First-principles data

Formula; Symmetry; Method; Remark; ΔE_mix vs. Immm OsOCl2 and Immm OsOBr2 [meV atom⁻¹]
OsOBrCl; C2/c; MACE-MPA-0 (machine-learned potential); doubtful: it includes the strain energy of another functional's geometry; -5.569